Computed values

Q: What does rVV10 give for C6H6N2O4S (Cc, No. 9) ([001], [010] shear strain component = +0.75%)?
A: The strain-induced change in total energy is 0.006 meV atom⁻¹ and the shear stress is 0.026 GPa.

Task: estimate the rev-vdW-DF2 result for MoS2 (molybdenum disulfide) (P-6m2, No. 187) (+3% equibiaxial strain in (0001), other strain components zero).
Answer: strain-induced change in total energy 26.10 meV atom⁻¹ and average in-plane stress (tensile positive) 7.144 GPa

Task: estimate the PET-OMAD-S (machine-learned potential) result for As2La2Pt (P63/mmc, No. 194) (-1.5% (0001) biaxial strain).
Answer: strain-induced change in total energy 4.633 meV atom⁻¹ and average in-plane stress (tensile positive) -2.144 GPa

Q: What does GGA-PBEsol give for rhombohedral AlBiO3 (+0.5% (11-20) biaxial strain)?
A: The strain-induced change in total energy is 0.337 meV atom⁻¹ and the average in-plane stress (tensile positive) is 1.337 GPa.

Q: What does PET-OMAD-S (machine-learned potential) give for ordered HgBeSe0.5Te1.5 (P3m1, No. 156) (+1.6% (10-10) biaxial strain)?
A: The strain-induced change in total energy is 3.782 meV atom⁻¹ and the average in-plane stress (tensile positive) is 1.435 GPa.

Q: What does HSE06+D3(BJ) give for C7H11NO5 (P-1, No. 2) ([010] axis strained uniaxially by +2%) (remark: doubtful: the cell may not be fully relaxed)?
A: The strain-induced change in total energy is 0.021 meV atom⁻¹.

Q: What does PET-OMat-S (machine-learned potential) give for CuPdSn4 (P4/mmm, No. 123) ([001] axis strained by +1.5%, remaining dimensions unchanged)?
A: The strain-induced change in total energy is 1.355 meV atom⁻¹ and the longitudinal stress in uniaxial tension (+) or compression (−) is 1.228 GPa.

Q: What does EAM (force field) give for Al3Cu2 (P-3m1, No. 164) (+0.8% (10-10) biaxial strain)?
A: The strain-induced change in total energy is 0.316 meV atom⁻¹ and the average in-plane stress (tensile positive) is 0.423 GPa.

Q: What does PET-MAD-S 1.6 (machine-learned potential) give for Be2S7Zn5 (R3m, No. 160) (+1% (0001) biaxial strain)?
A: The strain-induced change in total energy is 1.849 meV atom⁻¹ and the average in-plane stress (tensile positive) is 1.611 GPa.

Task: estimate the PBEsol+D3(BJ) result for rhombohedral antimony telluride (R-3m, No. 166) ([1-100], [0001] shear strain component = +1.12%).
Answer: strain-induced change in total energy 0.645 meV atom⁻¹ and shear stress 0.591 GPa

Task: estimate the r²SCAN result for monoclinic ZrO2 (P21/c) (+4.5% shear strain between [100] and [010]).
Answer: strain-induced change in total energy 9.781 meV atom⁻¹ and shear stress 5.853 GPa

Task: estimate the vdW-DF2 result for ZnIn2Se4 (R3m) (+3% biaxial strain in the (0001) plane).
Answer: strain-induced change in total energy 12.17 meV atom⁻¹ and average in-plane stress (tensile positive) 2.084 GPa

Q: What does GGA-PBEsol give for TaAs2 (C2/m) (+1.5% shear strain between [010] and [001])?
A: The strain-induced change in total energy is 1.339 meV atom⁻¹ and the shear stress is 1.621 GPa.

Task: estimate the PET-OMAD-S (machine-learned potential) result for ordered CdS0.8Se0.2 (R3m, No. 160) (+1% (0001) biaxial strain).
Answer: strain-induced change in total energy 1.443 meV atom⁻¹ and average in-plane stress (tensile positive) 0.921 GPa

Q: What does MACE-MPA-0 (machine-learned potential) give for CoGaU (P-62m, No. 189) (+0.8% (0001) biaxial strain)?
A: The strain-induced change in total energy is 0.854 meV atom⁻¹ and the average in-plane stress (tensile positive) is 1.011 GPa.

Q: What does mBEEF give for pyrite-type platinum dioxide (+2.4% equibiaxial strain in (111), other strain components zero)?
A: The strain-induced change in total energy is 21.17 meV atom⁻¹ and the average in-plane stress (tensile positive) is 14.24 GPa.

Task: estimate the HSE result for Al5Cu3NiRh (P4mm, No. 99) (+1% (100) biaxial strain) (remark: doubtful).
Answer: strain-induced change in total energy 0.301 meV atom⁻¹

Task: estimate the PET-OMat-S (machine-learned potential) result for anti-CdCl2-type cesium oxide (R-3m, No. 166) (+1.5% (0001) biaxial strain).
Answer: strain-induced change in total energy 1.167 meV atom⁻¹ and average in-plane stress (tensile positive) 0.339 GPa

Task: estimate the PET-OMat-S+D3(BJ) (machine-learned potential) result for InNTi3 (Pm-3m, No. 221) (+2.4% equibiaxial strain in (111), other strain components zero).
Answer: strain-induced change in total energy 16.22 meV atom⁻¹ and average in-plane stress (tensile positive) 7.149 GPa

Task: estimate the SOGGA result for Hg5ZnS2Te4 (P3m1) (+2% uniaxial strain along [1-100], other dimensions held).
Answer: strain-induced change in total energy 2.442 meV atom⁻¹ and longitudinal stress in uniaxial tension (+) or compression (−) 1.368 GPa

Q: What does AM05 give for ordered Mg0.25Hg0.75S (R3m, No. 160) (+2.4% (0001) biaxial strain)?
A: The strain-induced change in total energy is 8.653 meV atom⁻¹ and the average in-plane stress (tensile positive) is 2.337 GPa.

Q: What does SevenNet-0 (machine-learned potential) give for CuMnO2 (P-1, No. 2) ([100] axis strained uniaxially by +2%)?
A: The strain-induced change in total energy is 1.837 meV atom⁻¹ and the longitudinal stress in uniaxial tension (+) or compression (−) is 2.304 GPa.

Task: estimate the vdW-DF-cx result for In3Pt2 (P-3m1, No. 164) ([0001] axis strained uniaxially by -4.5%) (remark: doubtful).
Answer: strain-induced change in total energy 20.03 meV atom⁻¹

Task: estimate the CHGNet 0.3.0 (machine-learned potential) result for CoCu4Ni5 (P4/mmm, No. 123) ([100] axis strained uniaxially by -2.4%).
Answer: strain-induced change in total energy 3.348 meV atom⁻¹ and longitudinal stress in uniaxial tension (+) or compression (−) -4.161 GPa

Task: estimate the PET-MAD-S 1.6 (machine-learned potential) result for Cd4ZnS5 (R3m) (+2.4% biaxial strain in the (0001) plane, other dimensions held).
Answer: strain-induced change in total energy 11.48 meV atom⁻¹ and average in-plane stress (tensile positive) 3.016 GPa

Task: estimate the PET-OMAD-S (machine-learned potential) result for NaLaTi2O6 (sodium lanthanum titanate) (P4/mmm, No. 123) (+2% equibiaxial strain in (100), other strain components zero).
Answer: strain-induced change in total energy 11.01 meV atom⁻¹ and average in-plane stress (tensile positive) 7.396 GPa

Task: estimate the GGA-PBEsol result for OSe3Te (P1, No. 1) (-1.5% (001) biaxial strain).
Answer: strain-induced change in total energy 2.094 meV atom⁻¹ and average in-plane stress (tensile positive) -0.978 GPa

Q: What does PET-MAD-S 1.6 (machine-learned potential) give for F6NaRhSr (P312, No. 149) (+0.8% (0001) biaxial strain)?
A: The strain-induced change in total energy is 0.329 meV atom⁻¹ and the average in-plane stress (tensile positive) is 0.435 GPa.

Task: estimate the GGA-PBEsol result for NbAs (niobium arsenide) (I41md, No. 109) ([110] axis strained uniaxially by -2.25%).
Answer: strain-induced change in total energy 8.914 meV atom⁻¹ and longitudinal stress in uniaxial tension (+) or compression (−) -7.847 GPa

Q: What does r²SCAN give for La7O12Y (Pm, No. 6) (+0.8% (001) biaxial strain)?
A: The strain-induced change in total energy is 1.128 meV atom⁻¹ and the average in-plane stress (tensile positive) is 1.646 GPa.

Task: estimate the rev-vdW-DF2 result for Al3In3Se2Te4 (Cm, No. 8) (+1% equibiaxial strain in (001), other strain components zero).
Answer: strain-induced change in total energy 1.140 meV atom⁻¹ and average in-plane stress (tensile positive) 0.572 GPa

Q: What does PET-OMAD-S (machine-learned potential) give for AlBa4Zn3 (Pmm2, No. 25) ([100], [001] shear strain component = +1.5%)?
A: The strain-induced change in total energy is 0.087 meV atom⁻¹ and the shear stress is 0.084 GPa.